At the DFT (PBEsol) level, Al-doped monoclinic HfO2 (P21/c) with Al on 6.25% of cation sites and charge-compensating vacancies on 1.56% of O sites (fully relaxed, single Hf30Al2O63 SQS) (remark: not checked against measurements) shows an energy referenced to the polar Pca21 structure of -57.5 meV per formula unit.
According to DFT-LDA, tetragonal (P42/nmc) HfO2 with Al on 12.5% of the cation sites and compensating vacancies on 3.12% of the O sites, with the dopants filling adjacent cation planes in turn, normal to the polar phase's c axis (stress-free, Hf28Al4O62 cell) (remark: the same calculation in r2SCAN+rVV10 missed its lab check; the tetragonal cell is distorted, and is tetragonal only on average) has an energy referenced to the polar Pca21 structure of 6.1 meV per formula unit.
According to DFT-LDA, monoclinic (P21/c) ZrO2 with uncompensated vacancies on 3.12% of the O sites (stress-free, Zr32O62 cell) (remark: not checked against measurements) has an energy referenced to the polar Pca21 structure of -31.1 meV per formula unit.
At the HSE06 on r2SCAN+rVV10 geometries level, t-ZrO2:Mg (P42/nmc) with 6.25% Mg on the cation sublattice and 3.12% charge-compensating V_O on the O sublattice (fully relaxed, single Zr30Mg2O62 SQS) (remark: the same calculation in r2SCAN+rVV10 missed its lab check) shows an energy referenced to the polar Pca21 structure of -8.3 meV per formula unit.